Simulation summary

Crystal  Case  Theory  Remark  Isotropic ²⁹Si hyperfine coupling a [MHz]  Axial ²⁹Si hyperfine coupling b (A∥ = a + 2b) [MHz]
Si  selenium on a lattice site neighboring chlorine at an interstitial site, charge 0, spin 1/2, about Cs symmetry, nucleus: Si with 3 Si at 2.34 to 2.35 Å and 1 Se at 2.41 Å, 4.15 Å from the atom with the most spin  PBEsol on HSE06 geometries  probably depends on the cell's size; sensitive to the k-mesh; the isotropic part lacks core polarization  -6.92  -4.29
4H-SiC  substitutional sulfur impurity at the carbon site, 4H polytype, charge +1, spin 1/2, on the hexagonal site of C, about Cs symmetry, nucleus: Si with 3 C at 1.84 Å and 1 S at 2.31 Å, with the most spin  r2SCAN on HSE06 geometries  the isotropic part lacks core polarization  -64.5  -30.3